Simulation summary

AM05 predicts that Ni₄Mn₃Fe (I4/mmm) (remark: doubtful: it includes the strain energy of another functional's geometry) has a formation energy of 0.1 eV per atom. r2SCAN predicts that Ti4N5 (C2/m) has a formation energy of -1.7 eV per atom. PET-MAD-S 1.6 (machine-learned potential) gives NaLiZnS₂ (I4̄m2) a formation energy of -1.2 eV per atom. r2SCAN gives Pd₃Zn (Fm3̄m) a formation energy of -0.3 eV per atom. r2SCAN gives TiSSe (Pc) a formation energy of -1.1 eV per atom. PET-OMat-S+D3(BJ) (machine-learned potential) predicts that HfSn₂SSe₅ (P3m1) has a formation energy of -0.7 eV per atom. r2SCAN gives Fe₃Pt₂Pd₅ (P4/mmm) (remark: doubtful: it includes the strain energy of another functional's geometry) a formation energy of -0.1 eV per atom. RPA@r2SCAN gives BSe (R3m) a formation energy of -0.3 eV per atom. PBEsol+SOC gives Na₂Zn₂GeSn (P6̄m2) a formation energy of 0.0 eV per atom. PBEsol gives cubic SrMoO₃ (Pm3̄m) a formation energy of -2.5 eV per atom. In experiments on SrMoO3 (Pm-3m), the formation enthalpy is -306 kcal/mol, or -2.65 eV/atom (298 K). vdW-DF-C09 gives Pb₂ScTaO₆ (P4/mmm) (remark: doubtful: it includes the strain energy of another functional's geometry) a formation energy of -2.6 eV per atom. LDA gives Mg₂Sn₄CN (P3̄m1) (remark: doubtful: it includes the strain energy of another functional's geometry) a formation energy of 0.3 eV per atom. OFR2 gives Mg3Zn4Si2 (P-62m) a formation energy of -0.1 eV per atom. PBEsol+D3(BJ) predicts that C₆H₄BCl₃N₂S (C2/m) (remark: doubtful: it includes the strain energy of another functional's geometry) has a formation energy of -0.3 eV per atom. AM05 gives Cd₂SiTe₄ (I4̄2m) a formation energy of -0.2 eV per atom. r2SCAN+D3(BJ) gives C₁₈H₁₂AgS₁₂ (P1̄) a formation energy of 0.0 eV per atom.